Calculated properties

compound; space group; functional; average Sr Bader charge [e]; average Fe Bader charge [e]; average Zn Bader charge [e]; average P Bader charge [e]
SrFeZnP; P4/nmm; r2SCAN+rVV10; 1.34; 0.44; -0.45; -1.32